DFT results

[LAK + Boltzmann transport with a constant relaxation time] rock-salt mercury(II) telluride (space group Fm-3m, No. 225), geometry optimized at the r²SCAN level (remark: the same calculation in r2SCAN missed its lab check on Hall coefficients for a constant mean free path; without dispersion, so weakly bound layers or chains may lie too far apart; the lattice has imaginary phonons at 295 K in one or more functionals; the mean Hall coefficient's sign depends on the scattering that is assumed): low-field Hall coefficient R0 at T = 295 K = -2.56 ×10⁻¹⁰ m³/C
[HSE06 + Boltzmann transport with a constant mean free path] C15 LuRh₂ (space group Fd-3m, No. 227), geometry optimized at the r²SCAN level (remark: the same calculation in r2SCAN missed its lab check): low-field Hall coefficient R0 at T = 295 K = 1.12 ×10⁻¹⁰ m³/C